DFT results

Task: estimate the PBEsol (partly with r2SCAN force constants) + T-matrix and Boltzmann transport result for P_i in β-gallium oxide (C2/m) (charge state +5, free-carrier scattering neglected, defect concentration 1 × 10²⁰ cm⁻³, directionally averaged) (remark: the same calculation in r2SCAN missed its lab check on dopants that give free carriers; the defect's scattering is probably a little low; probably a little high, from the phonon mesh; rough, as a distortion around the defect is nearly unstable).
Answer: lattice thermal conductivity suppression (1 − κ_L/κ_L,0) at 300 K 53 % and defect contribution to the thermal resistivity at 300 K 67 m K/kW

Task: estimate the r2SCAN + T-matrix and Boltzmann transport result for Co on Ga's site in wurtzite GaN (P63mc) (charge +2, no free-carrier scattering, 1e20 defects/cm³, averaged over directions) (remark: this method missed its lab check on dopants that give free carriers; the defect's scattering is probably a little low; the change in the bonds probably reaches beyond the atoms calculated).
Answer: lattice thermal conductivity suppression (1 − κ_L/κ_L,0) at 300 K 33 % and defect contribution to the thermal resistivity at 300 K 2.1 m K/kW

Q: What does HSE06 (partly with r2SCAN force constants) + T-matrix and Boltzmann transport give for Ir_Ga in gallium arsenide (q = +1, S = 1/2, n_def = 1 × 10²⁰ cm⁻³, no scattering by free electrons or holes) (remark: the same calculation in r2SCAN missed its lab check on dopants that give free carriers; the defect's scattering is probably a little low; leaves out scattering by the defect's spin or reorientation; rough, as its electronic state depends on the k-points)?
A: The lattice thermal conductivity suppression (1 − κ_L/κ_L,0) at 300 K is 67 % and the defect contribution to the thermal resistivity at 300 K is 45 m K/kW.

Q: What does PBEsol (partly with r2SCAN force constants) + T-matrix and Boltzmann transport give for W on Si's site in 4H-SiC (P63mc) (4H polytype, quasi-cubic (k) Si site, charge +1, 1 unpaired electron, no free-carrier scattering, 1e20 defects/cm³, averaged over directions) (remark: the same calculation in r2SCAN missed its lab check on dopants that give free carriers; the defect's scattering is probably a little low; leaves out scattering by the defect's spin or reorientation; rough, as its electronic state depends on the k-points; the force constants are rough; sensitive to a small gap between the defect's levels)?
A: The lattice thermal conductivity suppression (1 − κ_L/κ_L,0) at 300 K is 78 % and the defect contribution to the thermal resistivity at 300 K is 8.6 m K/kW.

Q: What does r2SCAN + T-matrix and Boltzmann transport give for Si_i in zinc-blende boron nitride ([defect] = 1×10²⁰ cm⁻³, q = +2, ignoring scattering from mobile carriers) (remark: this method missed its lab check on dopants that give free carriers; the defect's scattering is probably a little low)?
A: The lattice thermal conductivity suppression (1 − κ_L/κ_L,0) at 300 K is 73 % and the defect contribution to the thermal resistivity at 300 K is 3.3 m K/kW.

Task: estimate the HSE06 (partly with r2SCAN force constants) + T-matrix and Boltzmann transport result for interstitial Na in bixbyite In2O3 (Ia-3) (charge +1, no free-carrier scattering, 1e20 defects/cm³) (remark: the same calculation in r2SCAN missed its lab check on dopants that give free carriers; the defect's scattering is probably a little low).
Answer: lattice thermal conductivity suppression (1 − κ_L/κ_L,0) at 300 K 8.6 % and defect contribution to the thermal resistivity at 300 K 7.4 m K/kW

Q: What does HSE06 (partly with r2SCAN force constants) + T-matrix and Boltzmann transport give for Fe_i in α-alumina (charge state 0, 2 unpaired spins, defect concentration 1e20 cm⁻³, isotropic average) (remark: the same calculation in r2SCAN missed its lab check; leaves out scattering by the defect's spin or reorientation; may not be converged in the phonon mesh)?
A: The lattice thermal conductivity suppression (1 − κ_L/κ_L,0) at 300 K is 32 % and the defect contribution to the thermal resistivity at 300 K is 12 m K/kW.